Computed values

CFKO3Pb (P-6m2) by DFT-PBE → electron effective mass 0.63 m0